Relaxed structures from a DFT study of these cases:
- a 2-atom Sn cluster on bare RuAl(110)
- a single Sn adatom on bare RuAl(110)
- a 3-atom Sn cluster on bare RuAl(110)
- a 4-atom Sn cluster on bare RuAl(110)

They can include metastable forms and reference structures, such as a clean host or a free molecule. Learned potentials proposed many of the starting structures, and made any amorphous part.

A slab (Al32Ru32Sn), relaxed in PBEsol with the first 32 atoms held:
65
Lattice="11.9071 0 0 -5.9535 8.4196 0 0 0 24.8" pbc="T T F"
Al 1.488 0 2
Al 4.465 0 2
Al 7.442 0 2
Al 10.419 0 2
Ru 0 2.105 2
Ru 2.977 2.105 2
Ru 5.954 2.105 2
Ru 8.93 2.105 2
Al -1.488 4.21 2
Al 1.488 4.21 2
Al 4.465 4.21 2
Al 7.442 4.21 2
Ru -2.977 6.315 2
Ru 0 6.315 2
Ru 2.977 6.315 2
Ru 5.954 6.315 2
Ru 0 0 4.105
Ru 2.977 0 4.105
Ru 5.954 0 4.105
Ru 8.93 0 4.105
Al -1.488 2.105 4.105
Al 1.488 2.105 4.105
Al 4.465 2.105 4.105
Al 7.442 2.105 4.105
Ru -2.977 4.21 4.105
Ru 0 4.21 4.105
Ru 2.977 4.21 4.105
Ru 5.954 4.21 4.105
Al -4.465 6.315 4.105
Al -1.488 6.315 4.105
Al 1.488 6.315 4.105
Al 4.465 6.315 4.105
Al 1.488 0.004 6.176
Al 4.465 0.001 6.188
Al 10.418 0 6.187
Ru 0.002 2.104 6.189
Ru 2.974 2.104 6.189
Ru 5.952 2.108 6.197
Ru 8.932 2.108 6.197
Al -1.472 4.211 6.162
Al 1.488 4.21 6.191
Al 4.45 4.209 6.162
Al 7.442 4.21 6.231
Ru -2.975 6.312 6.197
Ru 0.003 6.316 6.189
Ru 2.975 6.315 6.189
Ru 5.952 6.312 6.197
Al 1.49 8.416 6.177
Ru 0.018 0.007 8.261
Ru 2.956 0.006 8.261
Al 1.488 2.131 8.303
Al 4.456 2.071 8.307
Al 7.443 2.113 8.26
Al 10.427 2.074 8.308
Ru -2.889 4.211 8.32
Ru -0.023 4.211 8.269
Ru 3.001 4.209 8.268
Ru 5.865 4.209 8.32
Al -1.479 6.348 8.308
Al 1.49 6.289 8.303
Al 4.457 6.346 8.307
Al 7.44 6.306 8.26
Ru 0.021 8.413 8.261
Ru 2.959 8.413 8.262
Sn 7.442 4.21 10.383

A slab (Al32Ru32Sn, net moment 1.2 μB), relaxed in r2SCAN+rVV10 with the first 32 atoms held:
65
Lattice="11.9071 0 0 -5.9535 8.4196 0 0 0 24.8" pbc="T T F"
Al 1.488 0 2
Al 4.465 0 2
Al 7.442 0 2
Al 10.419 0 2
Ru 0 2.105 2
Ru 2.977 2.105 2
Ru 5.954 2.105 2
Ru 8.93 2.105 2
Al -1.488 4.21 2
Al 1.488 4.21 2
Al 4.465 4.21 2
Al 7.442 4.21 2
Ru -2.977 6.315 2
Ru 0 6.315 2
Ru 2.977 6.315 2
Ru 5.954 6.315 2
Ru 0 0 4.105
Ru 2.977 0 4.105
Ru 5.954 0 4.105
Ru 8.93 0 4.105
Al -1.488 2.105 4.105
Al 1.488 2.105 4.105
Al 4.465 2.105 4.105
Al 7.442 2.105 4.105
Ru -2.977 4.21 4.105
Ru 0 4.21 4.105
Ru 2.977 4.21 4.105
Ru 5.954 4.21 4.105
Al -4.465 6.315 4.105
Al -1.488 6.315 4.105
Al 1.488 6.315 4.105
Al 4.465 6.315 4.105
Al 1.489 0.005 6.184
Al 4.465 0 6.194
Al 10.419 0 6.194
Ru 0.002 2.103 6.19
Ru 2.975 2.103 6.19
Ru 5.953 2.108 6.2
Ru 8.931 2.108 6.2
Al -1.468 4.21 6.166
Al 1.488 4.21 6.196
Al 4.446 4.21 6.166
Al 7.442 4.21 6.235
Ru -2.976 6.312 6.2
Ru 0.002 6.317 6.19
Ru 2.975 6.316 6.19
Ru 5.953 6.312 6.2
Al 1.489 8.415 6.184
Al 7.442 2.116 8.249
Al 7.441 6.303 8.249
Ru 0.017 0.007 8.291
Ru 2.959 0.007 8.291
Al 1.488 2.131 8.285
Al 4.454 2.074 8.287
Al 10.429 2.076 8.287
Ru -2.888 4.21 8.341
Ru -0.021 4.21 8.294
Ru 2.998 4.21 8.294
Ru 5.864 4.21 8.341
Al -1.478 6.345 8.287
Al 1.489 6.29 8.285
Al 4.455 6.345 8.287
Ru 0.018 8.413 8.291
Ru 2.96 8.413 8.291
Sn 7.442 4.21 10.402

A slab (Al32Ru32Sn), relaxed in RPBE with the first 32 atoms held:
65
Lattice="11.9071 0 0 -5.9535 8.4196 0 0 0 24.8" pbc="T T F"
Al 1.488 0 2
Al 4.465 0 2
Al 7.442 0 2
Al 10.419 0 2
Ru 0 2.105 2
Ru 2.977 2.105 2
Ru 5.954 2.105 2
Ru 8.93 2.105 2
Al -1.488 4.21 2
Al 1.488 4.21 2
Al 4.465 4.21 2
Al 7.442 4.21 2
Ru -2.977 6.315 2
Ru 0 6.315 2
Ru 2.977 6.315 2
Ru 5.954 6.315 2
Ru 0 0 4.105
Ru 2.977 0 4.105
Ru 5.954 0 4.105
Ru 8.93 0 4.105
Al -1.488 2.105 4.105
Al 1.488 2.105 4.105
Al 4.465 2.105 4.105
Al 7.442 2.105 4.105
Ru -2.977 4.21 4.105
Ru 0 4.21 4.105
Ru 2.977 4.21 4.105
Ru 5.954 4.21 4.105
Al -4.465 6.315 4.105
Al -1.488 6.315 4.105
Al 1.488 6.315 4.105
Al 4.465 6.315 4.105
Al 1.488 0.003 6.236
Al 4.465 0 6.246
Al 10.419 0 6.245
Ru 0.002 2.103 6.239
Ru 2.975 2.103 6.239
Ru 5.952 2.11 6.248
Ru 8.932 2.11 6.248
Al -1.472 4.21 6.221
Al 1.488 4.21 6.247
Al 4.45 4.21 6.221
Ru -2.975 6.31 6.248
Ru 0.002 6.317 6.239
Ru 2.975 6.316 6.239
Ru 5.952 6.31 6.248
Al 1.489 8.417 6.236
Al 7.442 4.21 6.293
Ru 0.018 0.004 8.383
Ru 2.958 0.004 8.383
Al 1.488 2.127 8.4
Al 4.454 2.074 8.405
Al 7.442 2.119 8.358
Al 10.43 2.075 8.405
Ru -0.019 4.21 8.389
Ru 2.996 4.21 8.388
Al -1.477 6.346 8.405
Al 1.489 6.292 8.401
Al 4.454 6.345 8.405
Al 7.441 6.3 8.358
Ru 0.019 8.416 8.383
Ru 2.959 8.416 8.384
Ru -2.89 4.21 8.453
Ru 5.867 4.21 8.453
Sn 7.442 4.21 10.579

A slab (Al32Ru32Sn2), relaxed in PBEsol with the first 32 atoms held:
66
Lattice="11.9071 0 0 -5.9535 8.4196 0 0 0 24.8" pbc="T T F"
Al 1.488 0 2
Al 4.465 0 2
Al 7.442 0 2
Al 10.419 0 2
Ru 0 2.105 2
Ru 2.977 2.105 2
Ru 5.954 2.105 2
Ru 8.93 2.105 2
Al -1.488 4.21 2
Al 1.488 4.21 2
Al 4.465 4.21 2
Al 7.442 4.21 2
Ru -2.977 6.315 2
Ru 0 6.315 2
Ru 2.977 6.315 2
Ru 5.954 6.315 2
Ru 0 0 4.105
Ru 2.977 0 4.105
Ru 5.954 0 4.105
Ru 8.93 0 4.105
Al -1.488 2.105 4.105
Al 1.488 2.105 4.105
Al 4.465 2.105 4.105
Al 7.442 2.105 4.105
Ru -2.977 4.21 4.105
Ru 0 4.21 4.105
Ru 2.977 4.21 4.105
Ru 5.954 4.21 4.105
Al -4.465 6.315 4.105
Al -1.488 6.315 4.105
Al 1.488 6.315 4.105
Al 4.465 6.315 4.105
Al 1.478 0 6.172
Al 4.441 0 6.209
Al 7.466 0 6.209
Al 10.429 0 6.172
Ru 0 2.105 6.185
Ru 2.97 2.108 6.194
Ru 5.953 2.093 6.197
Ru 8.937 2.108 6.194
Al -1.483 4.209 6.181
Al 1.483 4.209 6.181
Al 4.47 4.211 6.18
Al 7.437 4.211 6.181
Ru -2.983 6.312 6.194
Ru 0 6.327 6.198
Ru 2.983 6.312 6.194
Ru 5.954 6.315 6.185
Ru 0 0 8.266
Ru 2.907 0 8.335
Ru 5.954 0 8.327
Ru 9 0 8.335
Al -1.472 2.116 8.312
Al 1.473 2.115 8.311
Al 4.449 2.116 8.265
Al 7.458 2.117 8.265
Ru -2.977 4.21 8.255
Ru 0.001 4.212 8.262
Ru 2.977 4.21 8.254
Ru 5.953 4.208 8.262
Al -1.504 6.303 8.265
Al 1.505 6.303 8.265
Al 4.481 6.305 8.311
Al 7.426 6.303 8.312
Sn 4.353 0 10.483
Sn 7.555 0 10.484

A slab (Al32Ru32Sn2, net moment 1.5 μB), relaxed in r2SCAN+rVV10 with the first 32 atoms held:
66
Lattice="11.9071 0 0 -5.9535 8.4196 0 0 0 24.8" pbc="T T F"
Al 1.488 0 2
Al 4.465 0 2
Al 7.442 0 2
Al 10.419 0 2
Ru 0 2.105 2
Ru 2.977 2.105 2
Ru 5.954 2.105 2
Ru 8.93 2.105 2
Al -1.488 4.21 2
Al 1.488 4.21 2
Al 4.465 4.21 2
Al 7.442 4.21 2
Ru -2.977 6.315 2
Ru 0 6.315 2
Ru 2.977 6.315 2
Ru 5.954 6.315 2
Ru 0 0 4.105
Ru 2.977 0 4.105
Ru 5.954 0 4.105
Ru 8.93 0 4.105
Al -1.488 2.105 4.105
Al 1.488 2.105 4.105
Al 4.465 2.105 4.105
Al 7.442 2.105 4.105
Ru -2.977 4.21 4.105
Ru 0 4.21 4.105
Ru 2.977 4.21 4.105
Ru 5.954 4.21 4.105
Al -4.465 6.315 4.105
Al -1.488 6.315 4.105
Al 1.488 6.315 4.105
Al 4.465 6.315 4.105
Al 1.477 0 6.173
Al 4.439 0 6.213
Al 7.468 0 6.213
Al 10.431 0 6.173
Ru 0 2.105 6.186
Ru 2.971 2.11 6.197
Ru 5.954 2.094 6.204
Ru 8.936 2.11 6.197
Al -1.483 4.209 6.188
Al 1.483 4.209 6.188
Al 4.471 4.211 6.188
Al 7.437 4.211 6.188
Ru -2.982 6.31 6.197
Ru 0 6.325 6.204
Ru 2.982 6.31 6.197
Ru 5.954 6.314 6.186
Ru 0 0 8.286
Al -1.47 2.116 8.289
Al 1.47 2.116 8.289
Al 4.446 2.11 8.253
Al 7.461 2.11 8.253
Ru -2.977 4.21 8.285
Ru 0 4.214 8.291
Ru 2.977 4.21 8.285
Ru 5.953 4.206 8.291
Al -1.507 6.309 8.253
Al 1.507 6.31 8.253
Al 4.484 6.304 8.289
Al 7.423 6.303 8.289
Ru 2.901 0 8.356
Ru 5.954 0 8.352
Ru 9.006 0 8.356
Sn 4.346 0 10.498
Sn 7.562 0 10.498

A slab (Al32Ru32Sn2), relaxed in RPBE with the first 32 atoms held:
66
Lattice="11.9071 0 0 -5.9535 8.4196 0 0 0 24.8" pbc="T T F"
Al 1.488 0 2
Al 4.465 0 2
Al 7.442 0 2
Al 10.419 0 2
Ru 0 2.105 2
Ru 2.977 2.105 2
Ru 5.954 2.105 2
Ru 8.93 2.105 2
Al -1.488 4.21 2
Al 1.488 4.21 2
Al 4.465 4.21 2
Al 7.442 4.21 2
Ru -2.977 6.315 2
Ru 0 6.315 2
Ru 2.977 6.315 2
Ru 5.954 6.315 2
Ru 0 0 4.105
Ru 2.977 0 4.105
Ru 5.954 0 4.105
Ru 8.93 0 4.105
Al -1.488 2.105 4.105
Al 1.488 2.105 4.105
Al 4.465 2.105 4.105
Al 7.442 2.105 4.105
Ru -2.977 4.21 4.105
Ru 0 4.21 4.105
Ru 2.977 4.21 4.105
Ru 5.954 4.21 4.105
Al -4.465 6.315 4.105
Al -1.488 6.315 4.105
Al 1.488 6.315 4.105
Al 4.465 6.315 4.105
Al 1.48 0 6.227
Al 10.427 0 6.227
Ru 0 2.105 6.236
Ru 2.971 2.107 6.246
Ru 5.954 2.091 6.249
Ru 8.936 2.107 6.246
Al -1.483 4.21 6.239
Al 1.483 4.21 6.239
Al 4.471 4.21 6.239
Al 7.436 4.21 6.239
Ru -2.982 6.313 6.246
Ru 0 6.329 6.249
Ru 2.982 6.312 6.246
Ru 5.954 6.315 6.236
Al 4.445 0 6.274
Al 7.463 0 6.274
Ru 0 0 8.377
Al -1.47 2.119 8.409
Al 1.471 2.119 8.409
Al 4.448 2.108 8.364
Al 7.459 2.108 8.365
Ru -2.977 4.21 8.374
Ru 0 4.217 8.383
Ru 2.977 4.21 8.373
Ru 5.953 4.203 8.383
Al -1.505 6.312 8.365
Al 1.506 6.312 8.365
Al 4.483 6.302 8.409
Al 7.424 6.301 8.409
Ru 2.904 0 8.465
Ru 5.954 0 8.478
Ru 9.003 0 8.465
Sn 4.321 0 10.686
Sn 7.587 0.001 10.686

A slab (Al32Ru32Sn3), relaxed in PBEsol with the first 32 atoms held:
67
Lattice="11.9071 0 0 -5.9535 8.4196 0 0 0 24.8" pbc="T T F"
Al 1.488 0 2
Al 4.465 0 2
Al 7.442 0 2
Al 10.419 0 2
Ru 0 2.105 2
Ru 2.977 2.105 2
Ru 5.954 2.105 2
Ru 8.93 2.105 2
Al -1.488 4.21 2
Al 1.488 4.21 2
Al 4.465 4.21 2
Al 7.442 4.21 2
Ru -2.977 6.315 2
Ru 0 6.315 2
Ru 2.977 6.315 2
Ru 5.954 6.315 2
Ru 0 0 4.105
Ru 2.977 0 4.105
Ru 5.954 0 4.105
Ru 8.93 0 4.105
Al -1.488 2.105 4.105
Al 1.488 2.105 4.105
Al 4.465 2.105 4.105
Al 7.442 2.105 4.105
Ru -2.977 4.21 4.105
Ru 0 4.21 4.105
Ru 2.977 4.21 4.105
Ru 5.954 4.21 4.105
Al -4.465 6.315 4.105
Al -1.488 6.315 4.105
Al 1.488 6.315 4.105
Al 4.465 6.315 4.105
Al 7.442 4.21 6.146
Al 1.488 0 6.184
Al 4.465 0 6.174
Al 7.443 0.001 6.184
Al 10.418 0 6.174
Ru -0.003 2.11 6.194
Ru 2.979 2.109 6.194
Ru 5.956 2.104 6.195
Ru 8.928 2.105 6.196
Al -1.499 4.21 6.218
Al 1.488 4.21 6.198
Al 4.477 4.21 6.218
Ru -2.979 6.316 6.196
Ru -0.002 6.311 6.195
Ru 2.98 6.31 6.194
Ru 5.956 6.315 6.196
Ru 2.994 0.006 8.253
Ru 11.892 0.005 8.253
Al 1.488 2.078 8.276
Al 4.481 2.112 8.268
Al 7.442 2.058 8.325
Al 10.404 2.111 8.268
Ru 6.046 4.21 8.318
Ru 8.838 4.21 8.318
Al -1.504 6.307 8.269
Al 1.489 6.342 8.276
Al 4.48 6.309 8.268
Al -4.465 6.361 8.325
Ru -0.018 8.413 8.253
Ru 2.993 8.414 8.253
Ru 0.012 4.211 8.358
Ru 2.966 4.209 8.356
Sn -1.667 4.206 10.491
Sn 4.642 4.212 10.491
Sn 1.49 4.211 10.6

A slab (Al32Ru32Sn3), relaxed in PBEsol with the first 32 atoms held:
67
Lattice="11.9071 0 0 -5.9535 8.4196 0 0 0 24.8" pbc="T T F"
Al 1.488 0 2
Al 4.465 0 2
Al 7.442 0 2
Al 10.419 0 2
Ru 0 2.105 2
Ru 2.977 2.105 2
Ru 5.954 2.105 2
Ru 8.93 2.105 2
Al -1.488 4.21 2
Al 1.488 4.21 2
Al 4.465 4.21 2
Al 7.442 4.21 2
Ru -2.977 6.315 2
Ru 0 6.315 2
Ru 2.977 6.315 2
Ru 5.954 6.315 2
Ru 0 0 4.105
Ru 2.977 0 4.105
Ru 5.954 0 4.105
Ru 8.93 0 4.105
Al -1.488 2.105 4.105
Al 1.488 2.105 4.105
Al 4.465 2.105 4.105
Al 7.442 2.105 4.105
Ru -2.977 4.21 4.105
Ru 0 4.21 4.105
Ru 2.977 4.21 4.105
Ru 5.954 4.21 4.105
Al -4.465 6.315 4.105
Al -1.488 6.315 4.105
Al 1.488 6.315 4.105
Al 4.465 6.315 4.105
Al 1.502 0.002 6.198
Al 4.452 0.002 6.197
Ru -0.017 2.103 6.178
Ru 2.976 2.128 6.203
Ru 5.97 2.102 6.178
Ru 8.931 2.102 6.184
Al -1.5 4.209 6.162
Al 1.468 4.216 6.221
Al 4.486 4.216 6.222
Al 7.453 4.208 6.161
Ru -2.977 6.308 6.188
Ru -0.007 6.319 6.197
Ru 2.977 6.301 6.199
Ru 5.961 6.319 6.197
Al 1.491 8.414 6.188
Al 4.463 8.414 6.188
Al 1.431 2.126 8.216
Al 4.522 2.127 8.216
Al 7.457 2.085 8.305
Al 10.403 2.085 8.306
Ru -2.977 4.209 8.254
Ru -0.104 4.23 8.316
Ru 6.058 4.228 8.316
Al -1.525 6.35 8.311
Al 1.477 6.313 8.282
Al 4.478 6.314 8.281
Al -4.43 6.352 8.311
Ru 0.001 8.413 8.268
Ru 2.975 8.408 8.262
Ru 5.953 8.414 8.268
Ru 2.979 0.045 8.364
Ru 2.976 4.21 8.374
Sn 1.286 4.058 10.507
Sn 4.667 4.059 10.505
Sn 2.972 1.46 10.571

A slab (Al32Ru32Sn3, net moment 0.6 μB), relaxed in PBEsol with the first 32 atoms held:
67
Lattice="11.9071 0 0 -5.9535 8.4196 0 0 0 24.8" pbc="T T F"
Al 1.488 0 2
Al 4.465 0 2
Al 7.442 0 2
Al 10.419 0 2
Ru 0 2.105 2
Ru 2.977 2.105 2
Ru 5.954 2.105 2
Ru 8.93 2.105 2
Al -1.488 4.21 2
Al 1.488 4.21 2
Al 4.465 4.21 2
Al 7.442 4.21 2
Ru -2.977 6.315 2
Ru 0 6.315 2
Ru 2.977 6.315 2
Ru 5.954 6.315 2
Ru 0 0 4.105
Ru 2.977 0 4.105
Ru 5.954 0 4.105
Ru 8.93 0 4.105
Al -1.488 2.105 4.105
Al 1.488 2.105 4.105
Al 4.465 2.105 4.105
Al 7.442 2.105 4.105
Ru -2.977 4.21 4.105
Ru 0 4.21 4.105
Ru 2.977 4.21 4.105
Ru 5.954 4.21 4.105
Al -4.465 6.315 4.105
Al -1.488 6.315 4.105
Al 1.488 6.315 4.105
Al 4.465 6.315 4.105
Al 1.478 0.003 6.177
Al 10.429 0.003 6.177
Ru 0 2.126 6.2
Ru 2.987 2.1 6.195
Ru 5.954 2.109 6.188
Ru 8.92 2.1 6.195
Al -1.52 4.21 6.22
Al 1.521 4.21 6.22
Al 4.467 4.21 6.168
Al 7.441 4.21 6.168
Ru -2.987 6.32 6.195
Ru 0 6.295 6.2
Ru 2.987 6.32 6.195
Ru 5.954 6.311 6.188
Al -1.478 8.417 6.177
Al 1.479 8.417 6.178
Ru 2.977 0 8.242
Ru 8.931 0 8.242
Ru 5.954 4.21 8.245
Ru 0 0.013 8.263
Al 1.512 2.098 8.273
Al 4.481 2.095 8.317
Al 7.426 2.094 8.317
Al 10.395 2.098 8.273
Ru 0 4.21 8.334
Al -1.513 6.321 8.273
Al 1.513 6.321 8.273
Al 4.481 6.325 8.318
Al 7.427 6.325 8.317
Ru 0 8.407 8.262
Ru 3.048 4.209 8.359
Ru 8.858 4.209 8.36
Sn -1.64 4.21 10.494
Sn 1.64 4.21 10.494
Sn 0 4.256 12.815

A slab (Al32Ru32Sn3, net moment 1.7 μB), relaxed in r2SCAN+rVV10 with the first 32 atoms held:
67
Lattice="11.9071 0 0 -5.9535 8.4196 0 0 0 24.8" pbc="T T F"
Al 1.488 0 2
Al 4.465 0 2
Al 7.442 0 2
Al 10.419 0 2
Ru 0 2.105 2
Ru 2.977 2.105 2
Ru 5.954 2.105 2
Ru 8.93 2.105 2
Al -1.488 4.21 2
Al 1.488 4.21 2
Al 4.465 4.21 2
Al 7.442 4.21 2
Ru -2.977 6.315 2
Ru 0 6.315 2
Ru 2.977 6.315 2
Ru 5.954 6.315 2
Ru 0 0 4.105
Ru 2.977 0 4.105
Ru 5.954 0 4.105
Ru 8.93 0 4.105
Al -1.488 2.105 4.105
Al 1.488 2.105 4.105
Al 4.465 2.105 4.105
Al 7.442 2.105 4.105
Ru -2.977 4.21 4.105
Ru 0 4.21 4.105
Ru 2.977 4.21 4.105
Ru 5.954 4.21 4.105
Al -4.465 6.315 4.105
Al -1.488 6.315 4.105
Al 1.488 6.315 4.105
Al 4.465 6.315 4.105
Al 7.442 4.21 6.146
Al 1.488 -0.001 6.189
Al 4.465 0 6.18
Al 7.442 0.001 6.19
Al 10.419 0 6.18
Ru -0.003 2.109 6.2
Ru 2.979 2.109 6.2
Ru 5.955 2.104 6.199
Ru 8.929 2.105 6.199
Al -1.499 4.21 6.22
Al 1.488 4.21 6.201
Al 4.477 4.21 6.22
Ru -2.978 6.316 6.199
Ru -0.003 6.311 6.2
Ru 2.98 6.311 6.2
Ru 5.956 6.316 6.199
Ru 2.994 0.007 8.282
Ru 11.892 0.006 8.282
Al 1.488 2.081 8.262
Al 4.482 2.113 8.254
Al 7.442 2.057 8.306
Al 10.403 2.113 8.254
Ru 6.048 4.21 8.338
Ru 8.836 4.21 8.338
Al -1.505 6.306 8.255
Al 1.489 6.339 8.262
Al 4.481 6.307 8.254
Al -4.465 6.362 8.307
Ru -0.017 8.413 8.282
Ru 2.993 8.413 8.282
Ru 0.009 4.21 8.38
Ru 2.968 4.21 8.379
Sn -1.671 4.208 10.502
Sn 4.647 4.211 10.502
Sn 1.489 4.211 10.61

A slab (Al32Ru32Sn3), relaxed in RPBE with the first 32 atoms held:
67
Lattice="11.9071 0 0 -5.9535 8.4196 0 0 0 24.8" pbc="T T F"
Al 1.488 0 2
Al 4.465 0 2
Al 7.442 0 2
Al 10.419 0 2
Ru 0 2.105 2
Ru 2.977 2.105 2
Ru 5.954 2.105 2
Ru 8.93 2.105 2
Al -1.488 4.21 2
Al 1.488 4.21 2
Al 4.465 4.21 2
Al 7.442 4.21 2
Ru -2.977 6.315 2
Ru 0 6.315 2
Ru 2.977 6.315 2
Ru 5.954 6.315 2
Ru 0 0 4.105
Ru 2.977 0 4.105
Ru 5.954 0 4.105
Ru 8.93 0 4.105
Al -1.488 2.105 4.105
Al 1.488 2.105 4.105
Al 4.465 2.105 4.105
Al 7.442 2.105 4.105
Ru -2.977 4.21 4.105
Ru 0 4.21 4.105
Ru 2.977 4.21 4.105
Ru 5.954 4.21 4.105
Al -4.465 6.315 4.105
Al -1.488 6.315 4.105
Al 1.488 6.315 4.105
Al 4.465 6.315 4.105
Al 1.488 0.001 6.241
Al 4.465 0 6.232
Al 7.442 0 6.241
Al 10.419 0 6.232
Ru -0.002 2.112 6.247
Ru 2.979 2.112 6.246
Ru 5.955 2.106 6.246
Ru 8.929 2.106 6.246
Al 7.442 4.21 6.198
Ru -2.978 6.314 6.246
Ru -0.002 6.308 6.247
Ru 2.979 6.308 6.247
Ru 5.955 6.314 6.246
Al -1.495 4.21 6.279
Al 1.488 4.21 6.267
Al 4.472 4.21 6.279
Ru 2.993 0.009 8.374
Ru 11.891 0.009 8.374
Al 1.488 2.086 8.375
Al 4.483 2.116 8.368
Al 7.442 2.055 8.423
Al 10.401 2.115 8.368
Ru 6.048 4.21 8.434
Ru 8.836 4.21 8.434
Al -1.506 6.304 8.368
Al 1.489 6.334 8.375
Al 4.483 6.305 8.368
Al -4.465 6.365 8.424
Ru -0.016 8.411 8.374
Ru 2.993 8.411 8.374
Ru 0.004 4.21 8.506
Ru 2.973 4.21 8.505
Sn -1.719 4.209 10.689
Sn 4.695 4.21 10.689
Sn 1.489 4.211 10.802

A slab (Al32Ru32Sn3, net moment 0.6 μB), relaxed in r2SCAN+rVV10 with the first 32 atoms held:
67
Lattice="11.9071 0 0 -5.9535 8.4196 0 0 0 24.8" pbc="T T F"
Al 1.488 0 2
Al 4.465 0 2
Al 7.442 0 2
Al 10.419 0 2
Ru 0 2.105 2
Ru 2.977 2.105 2
Ru 5.954 2.105 2
Ru 8.93 2.105 2
Al -1.488 4.21 2
Al 1.488 4.21 2
Al 4.465 4.21 2
Al 7.442 4.21 2
Ru -2.977 6.315 2
Ru 0 6.315 2
Ru 2.977 6.315 2
Ru 5.954 6.315 2
Ru 0 0 4.105
Ru 2.977 0 4.105
Ru 5.954 0 4.105
Ru 8.93 0 4.105
Al -1.488 2.105 4.105
Al 1.488 2.105 4.105
Al 4.465 2.105 4.105
Al 7.442 2.105 4.105
Ru -2.977 4.21 4.105
Ru 0 4.21 4.105
Ru 2.977 4.21 4.105
Ru 5.954 4.21 4.105
Al -4.465 6.315 4.105
Al -1.488 6.315 4.105
Al 1.488 6.315 4.105
Al 4.465 6.315 4.105
Al 1.479 0.002 6.185
Al 10.428 0.002 6.185
Ru 0 2.121 6.206
Ru 2.986 2.099 6.199
Ru 5.954 2.108 6.189
Ru 8.921 2.099 6.199
Al -1.52 4.21 6.222
Al 1.52 4.21 6.222
Al 4.469 4.21 6.165
Al 7.438 4.21 6.165
Ru -2.986 6.321 6.199
Ru 0 6.299 6.206
Ru 2.986 6.321 6.199
Ru 5.954 6.312 6.189
Al -1.479 8.418 6.185
Al 1.479 8.418 6.186
Ru 0 0.014 8.291
Ru 2.977 0 8.274
Ru 8.931 0 8.274
Al 1.513 2.105 8.26
Al 4.483 2.094 8.297
Al 7.424 2.094 8.297
Al 10.394 2.105 8.26
Ru 5.954 4.21 8.263
Al -1.514 6.315 8.259
Al 1.514 6.315 8.259
Al 4.483 6.326 8.297
Al 7.424 6.326 8.297
Ru 0 8.405 8.291
Ru 0 4.21 8.358
Ru 3.058 4.21 8.377
Ru 8.849 4.21 8.378
Sn -1.65 4.211 10.502
Sn 1.65 4.211 10.502
Sn 0 4.238 12.839

A slab (Al32Ru32Sn3, net moment 0.8 μB), relaxed in RPBE with the first 32 atoms held:
67
Lattice="11.9071 0 0 -5.9535 8.4196 0 0 0 24.8" pbc="T T F"
Al 1.488 0 2
Al 4.465 0 2
Al 7.442 0 2
Al 10.419 0 2
Ru 0 2.105 2
Ru 2.977 2.105 2
Ru 5.954 2.105 2
Ru 8.93 2.105 2
Al -1.488 4.21 2
Al 1.488 4.21 2
Al 4.465 4.21 2
Al 7.442 4.21 2
Ru -2.977 6.315 2
Ru 0 6.315 2
Ru 2.977 6.315 2
Ru 5.954 6.315 2
Ru 0 0 4.105
Ru 2.977 0 4.105
Ru 5.954 0 4.105
Ru 8.93 0 4.105
Al -1.488 2.105 4.105
Al 1.488 2.105 4.105
Al 4.465 2.105 4.105
Al 7.442 2.105 4.105
Ru -2.977 4.21 4.105
Ru 0 4.21 4.105
Ru 2.977 4.21 4.105
Ru 5.954 4.21 4.105
Al -4.465 6.315 4.105
Al -1.488 6.315 4.105
Al 1.488 6.315 4.105
Al 4.465 6.315 4.105
Al 1.477 0.003 6.235
Al 10.43 0.003 6.235
Ru 0 2.126 6.25
Ru 2.986 2.101 6.247
Ru 5.954 2.11 6.239
Ru 8.921 2.101 6.247
Al 4.462 4.21 6.222
Al 7.446 4.21 6.222
Ru -2.986 6.319 6.247
Ru 2.986 6.319 6.247
Ru 5.954 6.31 6.239
Al -1.477 8.417 6.235
Al 1.478 8.417 6.236
Al -1.516 4.21 6.288
Al 1.516 4.21 6.288
Ru 0 6.294 6.25
Ru 0 0.017 8.384
Ru 2.977 0 8.359
Ru 8.931 0 8.359
Al 1.511 2.109 8.37
Al 4.483 2.091 8.415
Al 7.424 2.091 8.415
Al 10.396 2.11 8.37
Ru 5.954 4.21 8.351
Al -1.512 6.311 8.369
Al 1.511 6.311 8.369
Al 4.483 6.328 8.415
Al 7.425 6.329 8.415
Ru 0 8.403 8.384
Ru 0 4.21 8.482
Ru 3.055 4.21 8.5
Ru 8.852 4.21 8.5
Sn -1.662 4.211 10.696
Sn 1.663 4.211 10.696
Sn 0 4.225 13.093
